Computed values

r2SCAN meta-GGA gives the (11$\bar{2}$0) face of Al$_2$AsB$_2$P$_3$ in P3m1, no. 156 (5.3 Å film) a VBM depth below vacuum of 5.10 eV.

DFT (PBEsol) predicts that HgMgPb$_2$S$_2$Se$_2$ in P2/m, no. 10 has a ρ$_{calc}$ of 7.540 g/cm^3, an a of 6.960 angstrom, a unit cell dimension b of 4.103 angstrom, a cell parameter along the c axis of 6.987 angstrom, a β (conventional cell) of 108.1 degrees and an average distance from Mg to its 6 nearest neighbors of 2.737 angstrom.

r2SCAN meta-GGA predicts that a neutral Mg vacancy (site 1 of 3) in Mg3Cd2ZnSe6 in P3m1 (48-atom cell) (remark: doubtful: the moment doesn't fit the electron count, so bands are partly filled on this k-mesh) has a M$_{tot}$ per cell of 1.777 μB and a largest local magnetic moment (spin contribution) of 0.322 μB.

HISS gives the (010) surface of Ba3IrO6 in C2/m (6.0 Å film) (remark: not the ground state) a CBM depth below vacuum of 2.33 eV.

HSE06 hybrid DFT gives the (001) surface of CaNiGa4 in Pmma (6.8 Å film) a calculated energy gap of 0.00 eV.

r²SCAN+SOC gives the (110) face of InPd$_4$Y$_5$ in P4/mmm, no. 123 (4.9 Å film) (remark: doubtful: it includes the strain energy of another functional's geometry) a γ$_{surf}$ of 1.02 J/m².

DFT-LDA predicts that the (001) face of SbSrY in I4/mmm, no. 139 (8.6 Å film) has an electron work function of 0.90 eV.

r2SCAN meta-GGA predicts that an O atom occupying a N lattice site in Li$_3$N in P6/mmm, no. 191 (1 in 8) (remark: doubtful: the moment doesn't fit the electron count, so bands are partly filled on this k-mesh) has a M$_{tot}$ per cell of 0.704 μB and a largest local magnetic moment (spin contribution) of 0.008 μB.